Calculated properties

| Formula | Symmetry | System | Method | Remark | Result |
|---|---|---|---|---|---|
| AlH(Me-amd) adsorbed on the Al/Co-terminated (110) surface of CoAl | - | Me-amd: N,N'-dimethylacetamidinate | rev-vdW-DF2 | - | d_C–C of the adsorbed species 1.50 Å; Al–H bond length in the adsorbate 1.95 Å |
| gas-phase dissociation Ir(C4H6) → Ir + 1,3-C4H6 | - | ligand: butadiene | CCSD(T)//ωB97X-D3(BJ) | not checked against measurements; some of this molecule's thresholds have a large triples correction; includes a large, rough spin-orbit shift | ΔE$_{diss}$(0 K) 2.28 eV |
| Zn-doped wurtzite BeO with Zn on 41.7% of cation sites | - | σ = 0, single SQS configuration, Be$_{28}$Zn$_{20}$O$_{48}$ | r2SCAN+rVV10 | not checked against measurements | static dielectric tensor component ε$_{11}$ = ε$_{22}$ at constant strain (3 ∥ c) 8.64; static dielectric constant parallel to c at constant strain, ε$_{∥}$^S 8.99; ε$_{∞}$ perpendicular to c 3.44; optical dielectric constant along the c-axis 3.52 |
| SrIrIn$_{4}$ | Pmma | relaxed using the r2SCAN functional, b the shortest axis and a the longest | HSE06 + Boltzmann transport with a constant mean free path | not checked against measurements | transverse ordinary magnetoresistance Δρ/ρ$_{0}$ (three-axis mean, B × mean free path = 100 T·nm) 1.7 %; transverse ordinary magnetoresistance Δρ/ρ$_{0}$ (three-axis mean, B × mean free path = 1000 T·nm) 47 %; orbital LMR at B × MFP = 100 T nm (mean of three axes) 0.52 %; orbital LMR at B × MFP = 1000 T nm (mean of three axes) 9.1 % |
| the reaction Ru(C2H5)Cp(CO)* → RuCp(CO)* + C2H5* on Ru(10-11) | - | - | r2SCAN+rVV10//rev-vdW-DF2 | this method puts whole depositions too far uphill; a bond is so stretched that an adsorbate may be little more than its pieces | reaction energy E$_{rxn}$, non-interacting separate adsorbates -0.46 eV |
| wurtzite AlN | P63mc | P on Al's site | HSE06 | a charge may not be stable; the host's gap may be too narrow | (2−/4−) transition level above the valence band 5.53 eV; (2−/4−) transition level below the conduction band 0.07 eV |
| Pca2₁ HfO$_{2}$ with 12.5% Pr on cation sites, compensated by vacancies on 3.12% of O sites | - | zero stress, single Hf$_{28}$Pr$_{4}$O$_{62}$ SQS, single domain, axis 1 ∥ long axis, axis 3 ∥ P (fluorite reference) | PBEsol | not checked against measurements; the polar phase is strongly distorted | piezoelectric coefficient d$_{33}$ -0.5 pm/V; piezoelectric coefficient d$_{31}$ 0.2 pm/V; piezoelectric coefficient d$_{32}$ -1.3 pm/V; piezoelectric coefficient d$_{15}$ 3.9 pm/V; piezoelectric coefficient d$_{24}$ 9.7 pm/V; clamped-film piezoelectric coefficient d33,f along c -0.95 pm/V |
| zinc blende Al0.67Sc0.33N with Y on 16.7% of the cation sites | - | stress-free, one quasi-random Al24Sc16Y8N48 cell | r2SCAN+rVV10 | - | average Bader charge of Al 2.47 e; average Bader charge of Sc 1.86 e; average Bader charge of Y 1.94 e; average Bader charge of N -2.18 e |
| Pca2₁ ZrO$_{2}$ with 3.12% Sr on cation sites, compensated by vacancies on 1.56% of O sites | - | (001) film, ε$_{xx}$ = ε$_{yy}$ = +1%, single SQS cell (Zr$_{31}$SrO$_{63}$) | r2SCAN+rVV10 | - | V/N$_{cation}$ 34.63 Å3; mean polar displacement of the anions from their fluorite sites 0.271 Å; mean biaxial stress (tension positive) 4.1 GPa |
| aqueous cleavage of the Si-Si bond of SiF-Si at a corner of a ten-atom cage cut from silicon and capped with H, as on a (111) face (a cluster model of silicon) by HF | - | associative attack at 1 molar etchant, with 3 more water molecules included explicitly | ωB97M-V/SMD//B3LYP-D4 | this method missed its lab check; the change with temperature is unreliable; a lower path may exist | Gibbs free energy barrier at 80 °C (largest rise from the reactants or any preceding minimum) 110.1 kJ/mol; log10 of the reaction rate per bond in 1/s from the Eyring equation at 80 °C with 1 M etchant -3.4 |
| H(ads) on Rh(211) | - | - | rev-vdW-DF2 | - | Bader charge on the adsorbate (net) -0.18 e; adsorption-induced work function change at a coverage of one adsorbate per 1.07 nm² 0.10 eV; ω$_{max}$ of the adsorbate (harmonic) 1288 1/cm |
| gas-phase dissociative electron attachment e⁻ + Si(nPr)Cl → Si(nPr)⁻ + Cl | - | - | B2GP-PLYP-D3(BJ)//ωB97X-D3(BJ) | not checked against measurements | thermochemical onset at 0 K 3.66 eV |
| bare TiN(100) | - | reaction SiMe2(tBu)(NMe2) → C8H20NSi* + H* (by C-H scission, on the surface's metal atoms; SiMe2(tBu)(NMe2) = (tert-butyl)(dimethylamino)dimethylsilane), 1.16 nm² cell, gas at 10 Pa | transition-state theory on r2SCAN+rVV10 | this method missed its lab check on sticking probabilities; assumes that the H is carried off; with estimated vibrations | log10(net TOF / s⁻¹) at 150 °C, without competing reactions -10.6; log10(net TOF / s⁻¹) at 250 °C, without competing reactions -9.2; log10(net TOF / s⁻¹) at 350 °C, without competing reactions -8.1; log10(net TOF / s⁻¹) at 450 °C, without competing reactions -7.4 |
| perovskite phase of CdHfO$_{3}$ | - | unstressed R3c cell, pseudocubic setting a ≤ b ≤ c, monodomain, constant strain, 0 K | r2SCAN+rVV10 with PBEsol's Born charges and ε∞ | not checked against measurements | large-signal permittivity along c over ±1 MV/cm 24.3; change in c-axis polarization on applying 1 MV/cm along c with the stiffer polarity 2.03 μC/cm²; stored energy density at 1 MV/cm along c (stiffer field polarity) 0.97 J/cm³; dielectric polarization induced by a c-axis bias of 1 MV/cm of the softer polarity 2.10 μC/cm²; stored energy density at 1 MV/cm along c (softer field polarity) 1.08 J/cm³ |
| O segregated to the coincidence interface between Mo(110) and TiN(001) | - | interfacial solute density of one atom per 0.84 nm², 12:10 surface cells in coincidence at 26.2°, TiN side strained by -1.9% and -4.1% | r2SCAN | this method missed its lab check; an idealized interface, with no sites tried inside the TiN; the fracture surfaces are metastable | change in ideal work of separation per segregant atom, Rice-Wang thermodynamic model, segregant on the Mo fracture surface (negative if embrittling) -1.71 eV; areal change in interface separation energy caused by the solute, solute left on the Mo surface -0.33 J m-2 |
| hydroxylated (101) face of α-cristobalite SiO$_{2}$ with 4.9 OH nm⁻² present as single silanols | - | band of the umbrella of SiH3 bonded to O (mixed with the O-Si stretch of SiH3 bonded to O; the lower in wavenumber of 2 such; one mode per cell) at the reacting site after the step Hf-O-H* + SiH3(NiPr2) → Hf-O-SiH3* + HNiPr2 (earlier: HfCl4 binds at O-H and loses Cl as HCl, then H2O replaces the grafted group's Cl with OH, releasing HCl (three times)), cell area 1.6 nm² | r2SCAN+rVV10 | such values missed their lab check in r2SCAN+rVV10; the product may have lower forms | wave number (harmonic) 978 1/cm; harmonic freq. (deuterated, H → D) 735 1/cm |
| the gas-phase dissociative electron attachment e⁻ + BBr3(py) → BBr2(py)⁻ + Br | - | py: pyridine | B2GP-PLYP-D3(BJ)//ωB97X-D3(BJ) | not checked against measurements | thermochemical onset at 0 K 2.04 eV |
| c-diindium trioxide | - | O-O pair ($\mathrm{O_{i}}$–$\mathrm{O_{i}}$), charge +1, spin 1/2, about C1 symmetry, nucleus: In with 5 O at 2.06 to 2.20 Å, 3.02 Å from the atom with the most spin | r2SCAN on HSE06 geometries | - | C$_{Q}$(¹¹⁵In) 192 MHz; net spin within the atom's Voronoi cell 0.003 electrons |
| Si–C cleavage reaction SiF$_{3}$–CH$_{3}$ + F⁻ + NH$_{4}$⁺ in water (cluster model of low-k OSG) | - | 3 extra explicit H2O, [preassociated etchant] = 1 M, associative mechanism | r2SCAN-D4/SMD//B3LYP-D4 | this method missed its lab check; the change with temperature is unreliable | per-bond log10 TST rate (rate in s⁻¹) for 1 M preassociated etchant at T = 80 °C -4.8 |
| the gas-phase reaction W(O)Et4 → W(O)HEt3 + C2H4 | - | - | ωB97M(2)//PBE0-D3(BJ) | not checked against measurements | enthalpy of reaction at 298 K 83.2 kJ/mol |
| bare amorphous HfO$_{2}$ substrate | - | reaction [C2H6N]* + MoO2Cl2 → Cl* + [C2H6N]MoO2Cl at a full inhibitor layer of (dimethylamino)trimethylsilane (bound by SiMe3(NMe2) → SiC3H9* + C2H6N*; 0.8 per nm²), 1.19 nm² supercell | rev-vdW-DF2//r2SCAN+rVV10 | not checked against measurements; in the adsorbed product the ligand only bridges to the surface; one patch of a glass that a learned potential made | ΔE, separated reactants → adsorbed products -0.44 eV |
| β-trisilicon tetranitride | - | native Si interstitial ($\mathrm{Si_{i}}$), charge +3, spin 1/2, about Cs symmetry, nucleus: N with 4 Si at 1.81 to 1.90 Å, 4.07 Å from the atom with the most spin | HSE06 | - | isotropic ¹⁴N hfcc 1.09 MHz; ¹⁴N dipolar HFCC A$_{dip}$ (A∥ = A$_{iso}$ + 2A_dip) 0.23 MHz; ¹⁴N NQCC -0.68 MHz; asymmetry parameter of the electric-field-gradient (EFG) tensor 0.52; net spin within the atom's Voronoi cell 0.003 electrons; p contribution to the site's PAW-sphere spin magnetisation 0.002 electrons |
| amorphous In-Zn oxide (In:Zn = 1:2) | - | O atom (bonded to 2 In and 2 Zn; 2.66 Å from the defect) at interstitial H (charge -1; as H on metal; nearest metals Zn at 1.6 Å, In at 2.3 Å, In at 2.5 Å, Zn at 2.8 Å and In at 3.1 Å) | r2SCAN | not checked against measurements; a learned potential made the glass; the structure isn't a minimum in HSE06; usually not the lowest form at this charge; includes a lasting rearrangement of the glass; without the cell's charged background, about 0.2 eV higher per unit of positive charge; with the core hole its sign may differ | O 1s XPS binding energy shift (initial-state approximation) referenced to the mean of all O sites in the defect-free film -0.08 eV; initial-state ΔBE(O 1s) vs. the same atom without the defect -0.11 eV |
| Ta(HCl)(NH$_{2}$)Cl$_{2}$* → Ta(NH$_{2}$)Cl$_{2}$* + HCl* on the N-terminated ε-TaN(10$\bar{1}$1) surface | - | - | harmonic transition-state theory on optB88-vdW//rev-vdW-DF2 | the same calculation in rev-vdW-DF2 missed its lab check on barriers; a reactant or product has no intact minimum | log10 of the forward rate constant in s⁻¹ at 200 °C 10.6; log10 of the forward rate constant in s⁻¹ at 300 °C 11.0; log10 of the forward rate constant in s⁻¹ at 400 °C 11.3 |
| copper | Fm$\bar{3}$m | free-standing 1.57 nm diameter [110] nanowire, 43 atoms per unit cell | PBEsol on rescaled r2SCAN geometries | - | electronic density of states at the Fermi energy, N(E$_{F}$) 0.285 states/(eV atom) |
| amorphous Ga$_{2}$O$_{3}$ (a-Ga$_{2}$O$_{3}$) | - | O atom (bonded to 3 Ga; 3.72 Å from the defect) at an O vacancy holding two H (charge +2; as one H on metal and a hydroxyl; the missing O was bonded to 3 Ga; nearest metals Ga at 1.8 Å, Ga at 1.9 Å, Ga at 2.2 Å, Ga at 2.8 Å and Ga at 2.9 Å) | LAK on r2SCAN geometries | such values missed their lab check; a learned potential made the glass | ¹⁷O quadrupolar coupling constant C_Q 4.44 MHz |
| sinoite (disilicon dinitride oxide) | - | C incorporated on the N sublattice ($\mathrm{C_{N}}$), ground-state structure at each charge state q | DD-r2SCAN | not checked against measurements | Ω$_{rel}$ at q = 0 5.0 Å3 |
| gas-phase ion-pair dissociation e⁻ + InH$_{3}$(AsH$_{3}$) → InH$_{2}$(AsH$_{3}$)⁺ + H⁻ + e⁻ | - | - | r2SCAN-D4//ωB97X-D3(BJ) | not checked against measurements | thermochemical onset at 0 K 8.28 eV |
| freestanding single-vacancy graphene (one C removed) with one S atom on it | - | - | RPBE-D3(0) on r2SCAN+rVV10 geometries | barely checked against measurements | binding energy at the most stable site (relative to the free atom, positive if bound) 6.69 eV |
| the gas-phase dissociation H2SO4 → HOSO3 + H | - | parent molecule: sulfuric acid | B2GP-PLYP-D3(BJ)//ωB97X-D3(BJ) | not checked against measurements | ΔE$_{diss}$(0 K) 4.59 eV |
| indium gallium zinc oxide | P2/m | interstitial Pt diffusion, with its cations ordered, path: the lowest for long-range travel along one line, charge +2 | r2SCAN | a rival form or path lies close; not checked against measurements | lowest principal component of the activation elastic dipole tensor, transition state minus the orientation average of the ground state (positive if the crystal expands) -5.3 eV; intermediate principal value of the saddle-point elastic dipole tensor relative to the orientation-averaged ground state (positive = expansive) 3.4 eV; max. principal value of the migration dipole tensor, transition state minus orientational average of the ground state (> 0 for expansion) 6.5 eV |
| ScO + F channel of gas-phase ScOF dissociation | - | - | r2SCAN-D4//ωB97X-D3(BJ) | not checked against measurements | ΔE$_{diss}$(0 K) 6.11 eV |